DFT results

Q: What does r2SCAN+U give for CoFe3Mo4O16 (space group Cm)?
A: The volume is 13.7 Å³ per atom.

Task: estimate the r2SCAN+rVV10 result for Cu2TiS2 (space group P-3m1).
Answer: density 5.28 g/cm³ and cohesive energy 4.49 eV/atom

Task: estimate the HSE result for LaCeTeF4 (space group R3m).
Answer: magnetic moment 0.14 μB per atom

Q: What does r²SCAN give for LiVNi4Ga4 (space group R-3m)?
A: The formation energy is -0.35 eV per atom.

Task: estimate the r²SCAN result for Hf3Co4Cu2Al3 (space group P3m1).
Answer: largest atomic moment 1.48 μB, magnetisation 0.10 T, size of the spin polarisation at Fermi level 11 % and lead of parallel spins over the best other order -69 meV per magnetic atom

Q: What does r²SCAN give for lanthanum gadolinium oxide (space group Pnma)?
A: The volume is 15.8 Å³ per atom.

Q: What does BEEF-vdW give for Dy2CoCrO6 (space group P21/c)?
A: The density is 8.07 g/cm³.

Q: What does r2SCAN+rVV10 give for Ta3Ni4Ga5 (space group P-43m)?
A: The volume is 15.3 Å³ per atom.